Simulation summary

Within r2SCAN, a C-on-O substitution neighboring the O vacancy in HfO2 in Pca2_1, No. 29 (charge state -4, 3-fold coordinated O site, C1 symmetry) is found to have an interatomic distance d_C–Hf from the defect C, averaged over 3 adjacent Hf atoms of 2.081 Å and a total spin magnetic moment of 0 Bohr magnetons.